First-principles data

[harmonic transition-state theory on RPBE//rev-vdW-DF2] reaction Ir(EtCp)(cod)* → Ir(cyclo[CCH2CH2CHCHCH2CH2CH])(EtCp)* + H* on Ir(211), cod: 1,5-cyclooctadiene (remark: an adsorbate's ring lies on the surface, and has nearly left its metal): log10 k_fwd (s⁻¹) at 200 °C = 13.0, log10 k_fwd (s⁻¹) at 300 °C = 13.1, log10 k_fwd (s⁻¹) at 400 °C = 13.1, lg(k_rev/s⁻¹) at 300 °C, site-normalised, unit coverages = -4.9
[LAK] Si on Ta's site in a stack of amorphous Ta2O5 between TiN(001) electrodes with 5.2 more O per nm², 2.7 Å from the electrode's outer plane at interface 1, at a site bonded to 1 N + 6 O, 8.6×10¹³ per cm² (remark: one site in one model): ΔN_Bader of the electrode due to the defect (positive for electrons gained) = -0.50, Bader charge on Si = 3.35 e
[harmonic transition-state theory on rev-vdW-DF2] the reaction Rh(C2H4)2(acac)* → Rh(C2H4)2* + acac* on Rh(111) precovered with 1.3 acac per nm², 1.57 nm² cell, acac: acetylacetonate (remark: this method missed its lab check on clean surfaces' barriers; may be too fast, as any rise to the separated fragments isn't counted): log10 k_fwd (s⁻¹) at 200 °C = 7.4, log10 k_fwd (s⁻¹) at 300 °C = 8.4, log10 k_fwd (s⁻¹) at 400 °C = 9.2
[CCSD(T)//ωB97X-D3(BJ)] gas-phase ion-pair formation e⁻ + MoCp(NO) → MoCp⁺ + NO⁻ + e⁻ (remark: not checked against measurements; some of this molecule's thresholds have a large triples correction; a ground state's spin is unsure): thermodynamic energy threshold E_thr at 0 K = 9.33 eV
[HSE06 on r²SCAN geometries] amorphous Ga2O3, Ga atom (bonded to 4 O; to 5 O without the defect; 2.47 Å from the defect) at an O vacancy (charge 0; the missing O was bonded to 4 Ga; nearest metals Ga at 1.2 Å, Ga at 1.7 Å, Ga at 2.2 Å, Ga at 2.5 Å and Ga at 3.5 Å) (remark: such values missed their lab check; a learned potential made the glass): NQCC C_Q for Ga-71 = -23.5 MHz
[r²SCAN with half a core hole] amorphous InGaZnO4 of low density (5.24 g/cm³), O atom (neighbours Ga at 2.05 Å (which has 5 O), In at 2.16 Å (5 O), In at 2.21 Å (4 O), In at 2.23 Å (5 O); 2.44 Å from the defect) at an O vacancy (charge 0; the missing O was bonded to 2 In and 1 Ga; nearest metals In at 2.4 Å, In at 2.5 Å, Ga at 3.1 Å, Ga at 3.4 Å and In at 3.5 Å), 1 eV broadening, energy scale calibrated to ZnO's measured peak (remark: not checked against measurements; a learned potential made the glass): cross section at the 1st of 4 maxima in the O K-edge NEXAFS spectrum = 1.08 Mb, σ_peak (O K-edge, 2nd of 4 peaks) = 1.04 Mb, oxygen K-edge X-ray absorption cross section at peak 3 of 4 = 0.60 Mb, O K-edge NEXAFS peak height (absolute cross section, 4th of 4 peaks) = 0.41 Mb
[HSE06] Si, Ge_Si-Te_Si associate, spin-polarized, total moment 1 μB at charge state +1 and 0 μB at charge state 0 (remark: depends on the cell's size): (+/0) thermodynamic transition level above the valence band edge = 1.02 eV, (+/0) thermodynamic transition level below the conduction band edge = 0.12 eV
[r²SCAN on HSE06 geometries] GaN, F_N-Mn_Ga associate, charge -1, spin 5/2, about C1 symmetry, nucleus: Ga with 4 N at 1.91 to 1.96 Å, 3.19 Å from the atom with the most spin: CQ(⁶⁹Ga) = -9.05 MHz, Voronoi spin population of the atom = 0.009 electrons
[r²SCAN+rVV10//rev-vdW-DF2] TaF5/Si-terminated TaSi2(10-12) with an Cl precoverage of 7.9 nm⁻², supercell area of 1.53 nm² (remark: the same calculation in rev-vdW-DF2 missed its lab check on clean surfaces; the surface itself rearranges; the layer rearranges into a lower form than its reference; may include a further rebuilding of the surface): adsorbate binding energy (negative = attractive) = -0.59 eV
[DD-PBE0 on HSE06 geometries] monoclinic HfO2 [#14], N_O-Cu_i associate, charge +1, spin 1/2, on the O site with 3 Hf at a mean 2.08 Å, about C1 symmetry, nucleus: N with 1 Cu at 1.90 Å and 3 Hf at 2.09 to 2.14 Å, part of the defect, 1.9 Å from the atom with the most spin: isotropic ¹⁴N hfcc = 8.78 MHz, ¹⁴N dipolar HFCC A_dip (A∥ = A_iso + 2A_dip) = 7.21 MHz, CQ(¹⁴N) = 2.88 MHz, Voronoi spin population of the atom = 0.142 electrons
[HSE06] O vacancy with 2 added H atoms near the amorphous HfO2/amorphous SiO2 interface, 0.8 angstroms inside the SiO2 (amorphous) from interface 1 (remark: one site in one model; this method missed its lab check): isotropic 177Hf hyperfine splitting constant of the atom bearing the most spin density, in the +1 charge state = 172.7 MHz
[G0W0@ωB97X-D3(BJ)//ωB97X-D3(BJ)] gaseous LaEt3, name: triethyllanthanum (remark: not checked against measurements): EB of occupied level 1 (numbered from the HOMO, degenerate levels grouped) = 7.5 eV, EB of occupied level 2 (numbered from the HOMO, degenerate levels grouped) = 7.8 eV, EB of occupied level 3 (numbered from the HOMO, degenerate levels grouped) = 12.0 eV, EB of occupied level 4 (numbered from the HOMO, degenerate levels grouped) = 12.7 eV, EB of occupied level 5 (numbered from the HOMO, degenerate levels grouped) = 14.2 eV, EB of occupied level 6 (numbered from the HOMO, degenerate levels grouped) = 15.0 eV
[HSE06 on r²SCAN geometries] amorphous In-Ga-Zn oxide (In:Ga:Zn = 1:3:2), O atom (bonded to 1 In and 3 Zn; to 1 In and 2 Zn without the defect; 3.78 Å from the defect) at an O vacancy holding one H (charge -1; as H on metal; the missing O was bonded to 2 Ga and 1 Zn; nearest metals Ga at 1.5 Å, Ga at 1.7 Å, Zn at 2.3 Å, Ga at 3.2 Å and Ga at 3.3 Å) (remark: such values missed their lab check; a learned potential made the glass; metals trap two of the electrons, and in HSE06 such forms are almost never as stable as charge +1): ¹⁷O quadrupolar coupling constant C_Q = -2.89 MHz
[transition-state theory on RPBE with r²SCAN+rVV10's prefactor] isolated Al adatom on Au(100) (remark: the same calculation in r2SCAN+rVV10 missed its lab check on barriers; the prefactor is assumed, and may be tenfold off; only a scale, as the barrier is under 3 kT): atomic exchange rate per path, adatom with surface atom, at 25 °C = 5.7e+12 s⁻¹, atomic exchange rate per path, adatom with surface atom, at 100 °C = 5.9e+12 s⁻¹, atomic exchange rate per path, adatom with surface atom, at 250 °C = 6.1e+12 s⁻¹, atomic exchange rate per path, adatom with surface atom, at 400 °C = 6.3e+12 s⁻¹
[r²SCAN-D4/SMD//B3LYP-D4 with 12 explicit outer waters] dissociation of [Mn(C6H5O2)(H2O)4]⁺ into [Mn(C6H4O2)(H2O)4] and H⁺ in aqueous solution, ligand, in any protonation state: catecholate (remark: the same calculation in ωB97M-V/SMD missed its lab check; the method's mean absolute error on like measurements is 2.6 log units): −log Ka at 25 °C = 2.8
[HSE06] rutile SnO2 [P42/mnm], Al on Sn's site next to Zn on Sn's site, charge -2, spin 1/2, about Cs symmetry, nucleus: Sn with 6 O at 2.06 to 2.10 Å, 3.56 Å from the atom with the most spin: Voronoi spin population of the atom = 0.000 electrons
[r2SCAN] non-crystalline In-Ga oxide of metal composition In:Ga = 2:1, Ga atom (bonded to 4 O at 1.81 to 1.88 Å), no defects, quench #7 (remark: such values missed their lab check; a learned potential made the glass): NQCC C_Q for Ga-71 = 13.9 MHz, quadrupole asymmetry parameter η = 0.43
[r²SCAN on r²SCAN+rVV10 geometries] 0.5 ML O(3-fold hollow)/W(110)-(2×1), C atom (in C2H5S; bonded to 2 H, C and S) of reacted EtSH (split into C2H5S (on W) and H (on W)), θ = 0.88 nm⁻² (remark: other products may be lower): Bader atomic charge q(C) in the electronic ground state = -0.07 e, Bader charge on C in the core-hole state, including the charge of the hole = -1.05 e, number of electrons gained by the adsorbate on core-hole formation from Bader analysis, which overestimates the charge transfer = 0.69
[r2SCAN] amorphous In-Ga-Zn oxide (In:Ga:Zn = 1:2:1), O atom (bonded to 2 Ga and 2 Zn; 3.65 Å from the defect) at an O vacancy with one H 3.9 Å away (charge -1; as H on metal; the missing O was bonded to 1 In, 2 Ga and 1 Zn; the metals nearest to the vacant site are Ga at 1.8 Å, In at 2.0 Å, In at 2.2 Å, Zn at 2.5 Å and In at 3.2 Å) (remark: such values missed their lab check; a learned potential made the glass; the structure isn't a minimum in HSE06; metals trap two of the electrons, and in HSE06 such forms are almost never as stable as charge +1; the sign means little, as η is near 1): ¹⁷O quadrupolar coupling constant C_Q = 3.73 MHz, quadrupole asymmetry parameter η = 0.91
[PBEsol] AlNi [#221], randomly distributed substitutional Ge on Al sites, 25.0 defects per 100 lattice sites, i.e. 50% of the Al sublattice: rms displacement u_rms of atoms from their lattice sites = 0.10 angstrom, largest principal strain against the equal-volume perfect lattice in any cell, good to 2 points = 0.7 %
[r2SCAN] θ-Al2O3, N_O defect, O site, CN = 3 (Al), d_avg = 1.79 Å, M = 0 μB (q = +1), 1 μB (q = 0) (remark: such barriers missed their lab check, and real ones can be far lower): classical h⁺ capture barrier (CCD curve crossing, q_initial = 0) = 0.42 eV
[RPBE] diffusion of the pair of substitutional Mn and a vacancy on Al sites along the Σ5 (210)[001] symmetric tilt grain boundary in L12 Al3Sc (remark: not checked against measurements): E_seg relative to the same defect in bulk Al3Sc (negative = bound) = -1.39 eV
[r2SCAN] Sn in place of Ti at the (113) twin boundary in C54-phase TiSi2, solute loading 2.79 atoms nm⁻², a the shortest axis, c the longest: shortest tin-silicon distance = 2.72 angstrom, shortest tin-titanium distance = 2.80 angstrom, Bader charge qB of the Sn impurity = 0.13 e, segregation-induced normal expansion of the grain boundary, relative to the undecorated boundary = 0.21 angstrom
[r2SCAN] amorphous In-Ga oxide (In:Ga = 1:2), In atom (bonded to 5 O; 3.45 Å from the defect) at an O vacancy (charge 0; the missing O was bonded to 2 In and 2 Ga; nearest metals In at 1.8 Å, Ga at 2.1 Å, Ga at 2.1 Å, In at 2.6 Å and Ga at 3.3 Å) (remark: such values missed their lab check, which had only other elements; a learned potential made the glass): ¹¹⁵In quadrupolar coupling constant C_Q = 230 MHz, quadrupole asymmetry parameter η = 0.68
[DD-PBE0 on HSE06 geometries] ordered Hf0.5Zr0.5O2 [#7], N_O-Sr_Hf associate, polar orthorhombic phase, Hf and Zr in alternate (001) planes, charge 0, spin 1/2, on the O site with 2 Hf and 1 Zr at a mean 2.11 Å, about C1 symmetry, nucleus: Zr with 6 O at 1.99 to 2.26 Å and 1 N at 2.19 Å, 2.19 Å from the atom with the most spin (remark: the isotropic part lacks core polarization): b(⁹¹Zr) (axial hf coupling, A∥ = a + 2b) = 0.55 MHz
[r²SCAN+rVV10] a-SiO2 with 4.1 surface OH sites per nm², band of the antisymmetric Si-O stretch of O bonded to two Si (one mode per cell) at the reacting site before the step O-H* + O-Si(nPr)Cl2* → (O)2Si(nPr)Cl* + HCl (earlier: Si(nPr)Cl3 binds at O-H and loses Cl as HCl), 1.5 nm² surface cell (remark: one small patch, and a learned potential made the glass): mean bond distance of the stretching bonds = 1.625 angstrom, Cartesian harmonic force constant k coupling the two atoms along their bond = 24.8 eV/Å²
[r2SCAN] non-crystalline Ga-Zn oxide of metal composition Ga:Zn = 1:5, Zn atom (bonded to 4 O; 2.35 Å from the defect) at interstitial H (charge -1; as a hydroxyl; nearest metals Zn at 2.3 Å, Zn at 2.5 Å, Zn at 2.8 Å, Zn at 3.0 Å and Zn at 3.4 Å) (remark: such values missed their lab check; a learned potential made the glass; metals trap two of the electrons, and in HSE06 such forms are almost never as stable as charge +1; includes a lasting rearrangement of the glass): ⁶⁷Zn C_Q = 31.7 MHz, quadrupole asymmetry parameter η = 0.70
[DD-r²SCAN] monoclinic ZrO2 [P21/c], F on O's site, on the O site with 3 Zr neighbours at a mean 2.09 Å, net spin 0 μB at charge +1 and 1 μB at charge 0 (remark: such values missed their lab check): reorganisation energy λ for q = +1, starting at the q = 0 equilibrium geometry = 0.93 eV, Huang–Rhys factor on the q = +1 potential energy surface, starting from the q = 0 structure = 18, ħΩ (charge +1, +1/0 configuration coordinate) = 44 meV, ħΩ (charge 0, +1/0 configuration coordinate) = 39 meV
[binary-encounter-Bethe (BEB) theory on G0W0 levels//ωB97X-D3(BJ)] gaseous SiCl3(OAc), name: (acetato)trichlorosilane (remark: not checked against measurements): energy of the electron-impact ionisation cross-section maximum = 78 eV
[LAK with a full core hole on r²SCAN geometries] a-InGaZnO (In:Ga:Zn = 5:1:6), O atom (of a hydroxyl; neighbours Zn at 2.05 Å (which has 4 O), In at 2.18 Å (6 O), In at 2.22 Å (5 O); H at 1.020 Å; 1.02 Å from the defect) at interstitial H (charge +1; as a hydroxyl; nearest metals Zn at 2.2 Å, In at 2.5 Å, Zn at 2.5 Å, In at 2.5 Å and In at 2.6 Å), broadened by 1 eV, energy scale aligned to the experimental peak of ZnO (remark: not checked against measurements; a learned potential made the glass): cross section at the 1st of 2 maxima in the O K-edge NEXAFS spectrum = 0.54 Mb, σ_peak (O K-edge, 2nd of 2 peaks) = 1.57 Mb
[HSE06] interstitial H near the interface of pseudomorphic In0.5Ga0.5As on InP(001), 3.1 Å into the In0.5Ga0.5As from interface 1, bonded to 1 As at charge +1, bonded to 1 Ga at charge -1 (remark: one site in one model; shallow levels aren't counted): charge state stable throughout the band gap of In0.5Ga0.5As = 1 e
[HSE06 on r²SCAN geometries] non-crystalline Ga-Zn oxide of metal composition Ga:Zn = 1:2, Zn atom (bonded to 4 O at 1.91 to 2.14 Å), no defects, quench #5 (remark: such values missed their lab check; a learned potential made the glass): ⁶⁷Zn C_Q = 25.6 MHz